Calculated properties

third transition state in the aqueous cleavage of the Hf-O bond of Hf(OH)3-OZr(OH)3 (a cluster model of doped or mixed HfO2) by HF with H3O⁺, 3 further explicit waters, etchant at 1 mol/L, its parts already together, a path on which the metal first binds the new group; at this point: Hf-O breaks / B3LYP-D4/C-PCM / Hf–O distance to the leaving group: 2.897 Å / imaginary frequency magnitude: 86 cm-1
rhombohedral LaAlO3 (R-3c), Mg on Al's site next to N on O's site, in its lowest form at each charge / HSE06 (remark: rough, as the host's stress is far from linear; the supercell may bias an open shell's anisotropy; not checked against measurements) / rate of change of the formation energy with equibiaxial tensile strain in (001), charge +3, Fermi level at the top of the valence band: -244 meV/% / rate of change of the formation energy with uniaxial-stress tensile strain along [100], q = +3, Fermi energy at the valence band edge, lowest value over orientations: -181 meV/% / max ∂E_form/∂ε for [100] uniaxial stress, tension positive, maximum taken over orientations, charge state q = +3, εF = VBM: 163 meV/%
4H-carborundum, H–Ti complex (Hᵢ–Ti(Si)), 4H polytype, charge 0, spin 1/2, on the quasi-cubic site of Si, about Cs symmetry, nucleus: Si with 4 C at 1.88 to 1.91 Å, 3.39 Å from the atom with the most spin / HSE06 (remark: this charge is never the stable one) / spin density integrated over the atom's Voronoi cell: 0.016 electrons / atomic s spin population ρs (PAW sphere): 0.002 electrons / Np↑ − Np↓ in the atom's PAW sphere: 0.002 electrons / d-projected spin magnetization within the atom's PAW sphere: 0.004 electrons
CaO (burnt lime) (Fm3̄m), under [110] uniaxial tensile stress / r2SCAN (remark: past the first instability in r2SCAN) / transverse strain perpendicular to the loading direction and to [001] at 32.5% tensile strain: 0.6 % / transverse strain perpendicular to the loading direction and to [001] at 35% tensile strain: 1.2 % / transverse strain perpendicular to the loading direction and to [001] at 37.5% tensile strain: 1.7 %
Ru₂Al₃ (I4/mmm), F at a vacancy of Ru near Ru on Al's site, replacing one 2a Al atom / PBEsol (remark: not checked against measurements) / formation energy relative to that of off-center F on Al's site, at the 2a Al site: -1.91 eV
MgCl2(10-14), reaction Mg(OH)2* → Mg vacancy + Mg(OH)2(g) at a top Mg atom (originally bonded to 5 Cl), 1.56 nm² cell / r²SCAN+rVV10 (remark: not checked against measurements) / E_des(etch product): 4.99 eV
m-zirconium(IV) oxide, substitutional vanadium on the Zr site, net spin moment: 1 μB for charge 0, 2 μB for charge -1 / r2SCAN (remark: the host also self-traps holes; such values missed their lab check) / PL FWHM (0 K, hole capture, initial charge -1): 0.51 eV
the reaction Ta(NH2)I5* → Ta(NH)I5* + H* on N-terminated ε-TaN(10-11) / harmonic transition-state theory on r²SCAN+rVV10//rev-vdW-DF2 (remark: the same calculation in rev-vdW-DF2 missed its lab check on barriers; only an estimate, as no saddle converged) / log10 of the rate constant of the forward reaction in s⁻¹ at 200 °C: 9.8 / log10 of the rate constant of the forward reaction in s⁻¹ at 300 °C: 10.3 / log10 of the rate constant of the forward reaction in s⁻¹ at 400 °C: 10.6
amorphous SiO2 on amorphous InGaZnO4, interstitial H (charge +1; 2.5 Å into the amorphous InGaZnO4 from the interface; nearest its centre are H at 0.0 Å, O at 1.0 Å and O at 1.7 Å) in a stack / PBEsol on HSE06 geometries (remark: atoms' shifts narrowly missed their lab check; one small model of the interface) / initial-state O 1s BE with the defect minus that without it, for one atom 1.0 Å from the defect center: 0.76 eV / initial-state O 1s BE with the defect minus that without it, for one atom 1.7 Å from the defect center: 0.63 eV / defect-induced ΔEB(Zn 2p) (initial state, one atom 2.5 Å from the defect center, lower of 2 distinct values there): 0.17 eV / initial-state ΔBE(Zn 2p) due to the defect (single atom, higher ΔBE of 2 site types 2.5 Å from defect center): 0.26 eV / initial-state Zn 2p BE with the defect minus that without it, for one atom 2.6 Å from the defect center: 0.19 eV / initial-state In 3d BE with the defect minus that without it, for one atom 2.6 Å from the defect center: 0.22 eV
OH-terminated α-cristobalite SiO₂(101) bearing 4.9 single Si–OH groups per square nanometer, Cl atom (in AlCl; bonded to Al) of the adsorbed product of the step O-H* + O-AlCl2* → (O)2AlCl* + HCl (earlier: AlCl3 monomer binds at O-H and loses Cl as HCl), θ = 0.61 nm⁻² / PBEsol ΔSCF on r²SCAN+rVV10 geometries (remark: not checked against measurements; the product may have lower forms) / ΔBE(Cl 2p3/2) vs. Cl bonded to Al in AlCl₃(g): -1.47 eV
Si2N• center near the Si₃N₄/Si(001) interface, 0.0 Å into the Si from interface 2, total charge -1, reaction: N-H + H in a bond of the channel → bare N + H2 / r2SCAN (remark: one path at one site in one model; the bonds that change differ from those named; not checked against measurements) / energy of the initial state relative to the neutral dangling bond alone, H2 in the gas and an electron at the conduction edge of Si: -0.99 eV / energy of the transition state relative to the neutral dangling bond alone, H2 in the gas and an electron at the conduction edge of Si: 0.20 eV
non-crystalline Al₂O₃ layer over a non-crystalline InGaZnO₄ underlayer, O atom (bonded to 3 Al at 1.75 to 1.84 Å; 3.0 Å from the defect's centre; 2.8 Å into the amorphous Al2O3 from the interface) at an O vacancy with 2 N in place of 2 O beside it (charge +6; 0.1 Å into the amorphous Al2O3 from the interface) in a stack / HSE06 ΔSCF (remark: atoms' shifts narrowly missed their lab check; one small model of the interface; includes a wider rearrangement of the stack; an unsure alignment; atoms move off their sites) / O 1s binding energy shift relative to the average inside the defect-free amorphous Al₂O₃: 2.90 eV
m-HfO₂(1̄11), bare before treatment, with S on O sites at 0.8 nm⁻², recoil ejection of Hf from the surface, 0 K, 1.31 nm² cell, Hf kicked outward along the normal, 5 Hf-O and 1 Hf-S bonds to the surface, 1.13 Å below the topmost atom / r2SCAN / mean length of its Hf–O bonds with the surface prior to the kick: 2.10 Å / d(Hf–S) for the bond to the surface before the kick: 2.65 Å / Bader partial charge on the recoil hafnium atom before it is kicked: 2.54 e / mean partial charge from Bader analysis on the oxygen attached to it before momentum transfer: -1.29 e / mean partial charge from Bader analysis on the sulfur attached to it before momentum transfer: -1.20 e
a shorted capacitor of wurtzite Ga0.67Sc0.33N (0001) between Ti-ended TiB2(0001) electrodes, 8 cation planes thick, ordered alloy with zigzag chains of the rarer cation, AlB2-type TiB2 strained to fit the film, single domain / r²SCAN+rVV10 (remark: not checked against measurements) / minimum principal strain of the electrode matched to the film (tensile positive): -5.3 % / maximum in-plane principal strain applied to the electrode to match the film (positive for tension): -5.3 %
amorphous In-Zn oxide (In:Zn = 1:3), O atom (bonded to 2 In and 2 Zn; 3.85 Å from the defect) at interstitial H (charge +1; as a hydroxyl; nearest metals Zn at 2.2 Å, Zn at 2.5 Å, In at 2.7 Å, In at 2.8 Å and Zn at 2.8 Å) / HSE06 on r²SCAN geometries (remark: such values missed their lab check; a learned potential made the glass) / electric quadrupole coupling constant C_Q of the O-17 nucleus: -2.22 MHz
thermal atomic layer deposition of ruthenium on Ru(101̄1) with (ethylbenzene)(1,3-butadiene)ruthenium (EBBDRu) as the precursor and O₂ as the co-reactant, doses: 10 Pa for 2 s then 100 Pa for 10 s, with 5 s purges, PhEt: ethylbenzene / a mean-field microkinetic model on rev-vdW-DF2 (worse than guessing on published processes) (remark: this model missed its lab check; the precursor already loosens a ligand as it lands; the model has no sink for the precursor's carbon, so any that stays limits growth; saturation is unsure, as dense layers rebuild the surface; by-products leave only because the model's crowding weakens their binding; self-limited growth) / net Ru atom uptake per ALD cycle at 200 °C: 1.6 atoms/nm² / net Ru atom uptake per ALD cycle at 300 °C: 2.3 atoms/nm² / net Ru atom uptake per ALD cycle at 400 °C: 4.0 atoms/nm²
zinc-blende aluminium arsenide, B interstitial, charge state +1 / HSE06 (partly with r²SCAN force constants) + T-matrix (remark: not checked against measurements; the defect's scattering is probably a little low; a charged defect's resonance can depend on the cell's size; from a small supercell, whose images affect the defect strongly) / ν_res, lowest resonant scattering frequency of phonons, sharp or broad, from phase shifts: 2.0 THz
C_N in an amorphous-HfO₂ stack between TiN(001) electrodes carrying 5.2×10¹⁴ additional O per cm², electrode termination layer at interface 1, bonded to 1 Hf and 5 Ti atoms, sheet density 8.6×10¹³/cm² / HSE06 (remark: one site in one model; only its sign was checked against measurements) / shift of the metal/oxide barrier for electrons (positive toward higher effective work function): 0.09 eV
zinc-blende GaP (F-43m), N on P's site next to Si on Ga's site, charge 0, spin 1/2, about Cs symmetry, nucleus: Ga with 4 P at 2.36 to 2.38 Å, 7.37 Å from the atom with the most spin, mean of 2 alike / HSE06 (remark: probably depends on the cell's size; the isotropic part lacks core polarization) / Fermi contact term for ⁶⁹Ga: 114 MHz / dipolar hyperfine coupling T(⁶⁹Ga) (A∥ = A_iso + 2T): 2.72 MHz
amorphous indium gallium zinc oxide with an atomic ratio of In:Ga:Zn = 3:1:1, O atom (bonded to 2 In and 1 Zn; 3.80 Å from the defect) at an O vacancy (charge +2; the missing O was bonded to 2 In and 1 Ga; nearest metals Ga at 1.7 Å, In at 2.1 Å, In at 2.3 Å, In at 3.2 Å and Ga at 3.3 Å) / HSE06 on r²SCAN geometries (remark: such values missed their lab check; a learned potential made the glass) / electric quadrupole coupling constant C_Q of the O-17 nucleus: 5.33 MHz
C (Fd-3m), Ge on C's site next to a vacancy of C, charge 0, spin 1, about D3d symmetry, nucleus: C with 4 C at 1.53 to 1.55 Å, 2.44 Å from the atom with the most spin, mean of 12 alike / r²SCAN on HSE06 geometries / spin density integrated over the atom's Voronoi cell: 0.018 electrons
Mo(PF₃)₆* dissociation to Mo(PF₃)₅* + PF₃* on β-Mo₂N(001) (Mo/N termination) / RPBE//rev-vdW-DF2 (remark: this method puts whole depositions too far uphill) / reaction energy at infinite separation of the adsorbed species: -0.69 eV
1T-HfS2 (P-3m1), interstitial N, in the growth that favours it most, with chemical potentials relative to the elements of -1.03 eV for N / r²SCAN+rVV10 with HSE06 band edges (remark: a lower state may be missing; not checked against measurements) / E_f(q = +1, EF = E_VBM): 2.58 eV / E_f(q = 0, EF = E_VBM): 2.79 eV / E_f(q = -1, EF = E_VBM): 3.17 eV / midgap formation energy: 2.25 eV
Ni(cyclo[C(CHCH3)CHCHCHCH]) adsorbed on Al-terminated NiAl(100) / rev-vdW-DF2 / closest Ni(ads)–Al(surf) contact: 2.31 Å / shortest bond from adsorbate Ni to surface Ni: 2.64 Å / closest C(ads)–Al(surf) contact: 2.10 Å / longest C-C bond length in the adsorbate: 1.54 Å / maximum Ni-C bond length within the adsorbate: 2.29 Å